Computed values

When O1 Se1 Te1 (P21/c, monoclinic) is calculated with r2SCAN+rVV10, the computed band gap E_g is 1.36 eV.

We ran r2SCAN meta-GGA on Ti3W4B8 (Immm) and found that its computed band gap E_g is 0.00 eV.

We ran r2SCAN meta-GGA on Sr4AlTaO8 (Cmmm) and found that its computed band gap E_g is 3.93 eV.

We ran r2SCAN meta-GGA on Cr1 N3 Sm2 (Immm, orthorhombic) (remark: 4f levels left out) and found that its computed band gap E_g is 0.00 eV.

We ran r2SCAN meta-GGA on Ti3B (Pmn21) and found that its computed band gap E_g is 0.00 eV.

When Mo2 N1 W1 (C2/m, monoclinic) is calculated with r2SCAN meta-GGA, the computed band gap E_g is 0.00 eV.

When Ti5Co2Pd13 (P4/m) is calculated with r2SCAN meta-GGA, the computed band gap E_g is 0.00 eV.

We ran r2SCAN meta-GGA on Cu2 Pt1 Ti1 (Pmmn, orthorhombic) and found that its computed band gap E_g is 0.00 eV.